Simulation summary

[LAK on r2SCAN geometries] amorphous In-Ga-Zn oxide (In:Ga:Zn = 5:1:6), In atom (bonded to 6 O; 2.71 Å from the defect) at an O vacancy holding one H (charge +1; as H on metal; the missing O was bonded to 2 In and 2 Zn; nearest metals Zn at 2.2 Å, In at 2.2 Å, Zn at 2.6 Å, Zn at 2.6 Å and In at 2.7 Å) (remark: such values missed their lab check, which had only other elements; a learned potential made the glass; the sign means little, as η is near 1): ¹¹⁵In NQCC (C_Q) = 274 MHz
[r2SCAN+rVV10] wurtzite Al0.67Sc0.33N with Y on 8.33% of the cation sites, (0001) film at 0% biaxial strain, one quasi-random Al28Sc16Y4N48 cell (remark: not checked against measurements): κ⊥ (static, perpendicular to c, fixed strain) = 10.09, static dielectric constant along c at fixed strain = 13.94